Simulation summary

With HISS, we obtain for V_O–N complex near the a-ZrO₂/a-Al₂O₃ interface (in the amorphous Al₂O₃, 0.1 Å away from interface 1) (remark: one site in one model; the passivant doesn't stay bonded at the defect; a nearby site is lower; a lower state of another sort isn't counted; includes a wider rearrangement of the stack; an unsure charge correction; its depth differs with its charge; the same calculation in HSE06 missed its lab check) an E(+5/+4) − E_V, with E_V of amorphous ZrO₂ of 1.24 eV.